With BEEF-vdW against the same structure, we obtain for α-MoO₃ (compare: structure) (remark: relaxed again to a b axis 13% longer than its try's) a BEEF-vdW excess energy over the more stable structure reported for the trial of 13 meV per atom.